O-precovered Ru(0001) (θ = 0.25 ML, hcp hollows, 2×2 structure), reaction [C4H9S]* + HfCl4 → Cl* + [C4H9S]HfCl3 at a full inhibitor layer of butanethiol (bound by BuSH → C4H9S* + ½ H2; 5.7 per nm²), 1.76 nm² cell by r2SCAN+rVV10 (remark: not checked against measurements) → reaction energy (from the separated reactants to the separated products) 1.66 eV
amorphous Al2O3 surface bearing 7.2 OH groups per nm², trimethylindium adsorbed on a full inhibitor layer of (dimethylamino)trimethylsilane (bound by SiMe3(NMe2) + H* → SiC3H9* + C2H7N; 2.7 per nm²), less one molecule per cell,, 1.11 nm² cell by transition-state theory on HSE06-D3(BJ)//r2SCAN+rVV10 (remark: not checked against measurements; one patch of a glass that a learned potential made; the slab has a lower form; with estimated vibrations) → Arrhenius activation energy of molecular desorption (250 °C) 1.32 eV, log10 of the rate constant of molecular desorption in s⁻¹ (150 °C) 4.2, log10 of the rate constant of molecular desorption in s⁻¹ (250 °C) 7.2, log10 of the rate constant of molecular desorption in s⁻¹ (350 °C) 9.2
bare W(110) surface, reaction [C6H5N]H* + Ta(NtBu)(NMe2)3 → [C6H5N]Ta(NtBu)(NMe2)2* + HNMe2 (Ta(NtBu)(NMe2)3 = (tert-butylimido)tris(dimethylamido)tantalum) at a full inhibitor layer of aniline (bound by aniline → C6H6N* + ½ H2; 2.7 per nm²), 1.48 nm² cell, gas at 10 Pa by transition-state theory on r2SCAN+rVV10 (remark: not checked against measurements; with estimated vibrations) → log10 of the prefactor of the reaction from the adsorbed state in s⁻¹ (250 °C) 9.1, log10 of the rate constant of the reaction from the adsorbed state in s⁻¹ (250 °C) -2.9
amorphous SiO2 surface bearing 4.1 OH groups per nm², reaction O-H* + AlH3(NMe3) → O-AlH2(NMe3)* + H2 (AlH3(NMe3) = trihydrido(trimethylamine)aluminium) at a full inhibitor layer of (dimethylamino)trimethylsilane (bound by SiMe3(NMe2) + H* → SiC3H9* + C2H7N; 2.8 per nm²), less one molecule per cell,, 1.45 nm² cell, gas at 10 Pa by transition-state theory on rev-vdW-DF2//r2SCAN+rVV10 (remark: not checked against measurements; one patch of a glass that a learned potential made; the slab has a lower form; with estimated vibrations) → log10 of the rate constant of the reaction from the adsorbed state in s⁻¹ (250 °C) 3.8
bare Cu(111) surface, bis(ethylcyclopentadienyl)ruthenium adsorbed on a full inhibitor layer of 1,3-diisopropylimidazol-2-ylidene (bound by IiPr → IiPr*; 1.3 per nm²), 1.48 nm² cell, gas at 10 Pa by transition-state theory on r2SCAN+rVV10 (remark: not checked against measurements; with estimated vibrations) → log10 of the equilibrium fractional coverage by the intact molecule, ignoring reactions (250 °C) -7.4
amorphous HfO2 surface bearing 6.7 OH groups per nm², octylphosphonic acid adsorbed, 2.39 nm² cell by transition-state theory on ωB97M-V//r2SCAN+rVV10 (remark: not checked against measurements; one patch of a glass that a learned potential made) → Arrhenius activation energy of molecular desorption (250 °C) 2.30 eV, log10 of the rate constant of molecular desorption in s⁻¹ (150 °C) -5.2, log10 of the rate constant of molecular desorption in s⁻¹ (250 °C) 0.1, log10 of the rate constant of molecular desorption in s⁻¹ (350 °C) 3.6, log10 of the rate constant of molecular desorption in s⁻¹ (450 °C) 6.2
bare cubic TaN(100), distorted, bis(ethylbenzene)molybdenum adsorbed, 1.54 nm² cell by rev-vdW-DF2//r2SCAN+rVV10 (remark: not checked against measurements; a structure isn't fully relaxed; its electronic state is in doubt; the adsorbed molecule has a nearly broken bond; the ideal slab's distortion is peculiar to this cell) → molecular adsorption energy (negative if bound) -1.20 eV
(NH2 + H)/Si(100)-(2×1) (1 NH2 and 1 H per dimer, all NH2 on the same side of the row), reaction N-H* + HfCp(NMe2)3 → N-Hf(NMe2)3* + CpH (HfCp(NMe2)3 = (cyclopentadienyl)tris(dimethylamido)hafnium), 1.18 nm² cell, gas at 10 Pa by transition-state theory on optB88-vdW//r2SCAN+rVV10 (remark: r2SCAN+rVV10 missed its lab check on sticking probabilities; a higher saddle may lie on the way; crowded by its periodic images; with estimated vibrations) → log10 of the net rate per site in s⁻¹, ignoring competing reactions (150 °C) -11.1, log10 of the net rate per site in s⁻¹, ignoring competing reactions (250 °C) -9.9, log10 of the net rate per site in s⁻¹, ignoring competing reactions (350 °C) -9.1, log10 of the net rate per site in s⁻¹, ignoring competing reactions (450 °C) -8.5
bare Pt(111) surface, reaction [C4H9S]* + MoCl5 → Cl* + [C4H9S]MoCl4 at a full inhibitor layer of butanethiol (bound by BuSH → C4H9S* + ½ H2; 5.4 per nm²), 1.67 nm² cell by rev-vdW-DF2//r2SCAN+rVV10 (remark: not checked against measurements; a lower path may exist; the top may be a constrained point on the way into the layer) → transition-state energy (relative to the separated reactants) 1.24 eV
bare Mo(110), reaction MoCl5 → MoCl4* + Cl* at a full inhibitor layer of (dimethylamino)dimethyl(3,3,3-trifluoropropyl)silane (bound by SiMe2(C2H4CF3)(NMe2) → SiC7H15NF3* + ½ H2; 2.0 per nm²), 1.54 nm² cell by optB88-vdW//r2SCAN+rVV10 (remark: not checked against measurements; the top may be a constrained point on the way into the layer) → transition-state energy (relative to the separated reactants) -0.98 eV
bare TiN(100), reaction Ru(tmm)(CO)3 → Ru(tmm)(CO)2* + CO* (Ru(tmm)(CO)3 = tricarbonyl(trimethylenemethane)ruthenium) at a full inhibitor layer of CF3C2H4SH (bound by CF3C2H4SH → C3H4SF3* + ½ H2; 5.6 per nm²), less one molecule per cell,, 1.78 nm² cell by optB88-vdW//r2SCAN+rVV10 (remark: not checked against measurements; a structure isn't fully relaxed; from a constrained structure, not a true saddle) → transition-state energy (relative to the separated reactants) 2.50 eV, shift of the transition-state energy by the inhibitor (inhibited less uninhibited surface, each at its best site) 3.07 eV
Ge(100)-2×1:H, with a single H on every dimer atom, reaction Ge-H* + Ru(EtCp)2 → Ge-Ru(EtCp)* + EtCpH (Ru(EtCp)2 = bis(ethylcyclopentadienyl)ruthenium), 1.28 nm² cell, gas at 10 Pa by transition-state theory on optB88-vdW//r2SCAN+rVV10 (remark: r2SCAN+rVV10 missed its lab check on sticking probabilities; a lower path may exist; with estimated vibrations) → log10 of the rate constant of the reaction from the adsorbed state in s⁻¹ (250 °C) -0.7
bare C54-TiSi2(001), methoxo(methyl)bis(methylcyclopentadienyl)hafnium adsorbed, 1.57 nm² cell, gas at 10 Pa by transition-state theory on rev-vdW-DF2//r2SCAN+rVV10 (remark: not checked against measurements; a lower, reacted state exists; the slab has a lower form) → log10 of the equilibrium fractional coverage by the intact molecule, ignoring reactions (250 °C) -1.8
F/NH-terminated amorphous Si3N4 (4.3 F nm⁻², 4.3 NH nm⁻²), bis(ethylcyclopentadienyl)ruthenium adsorbed, 1.16 nm² cell by r2SCAN+rVV10 (remark: not checked against measurements; crowded by its periodic images; one patch of a glass that a learned potential made; the slab has a lower form) → molecular adsorption energy (negative if bound) -0.87 eV
hydroxylated monoclinic ZrO2(-111), with 4.5 bridging OH per nm², carrying the product of O-H* + MoO2(acac)2 → O-MoO2(acac)* + Hacac, H2 adsorbed, 1.33 nm² cell by transition-state theory on optB88-vdW//r2SCAN+rVV10 (remark: not checked against measurements) → Arrhenius activation energy of molecular desorption (250 °C) 0.07 eV, log10 of the rate constant of molecular desorption in s⁻¹ (150 °C) 12.9, log10 of the rate constant of molecular desorption in s⁻¹ (250 °C) 13.0
disordered RuO2 on Ru(0001) with an OH density of 3.8 nm⁻² (ruthenium native-oxide model), reaction Ru(tmm)(CO)3 → Ru(tmm)(CO)2* + CO (Ru(tmm)(CO)3 = tricarbonyl(trimethylenemethane)ruthenium), 1.57 nm² cell, gas at 10 Pa by transition-state theory on r2SCAN+rVV10 (remark: this method missed its lab check on sticking probabilities; includes a change of the surface's moments; one patch of a glass that a learned potential made; other bonds change too; the adsorbed molecule has a nearly broken bond) → log10 of the prefactor of the reaction from the adsorbed state in s⁻¹ (250 °C) 14.9, log10 of the rate constant of the reaction from the adsorbed state in s⁻¹ (250 °C) 0.8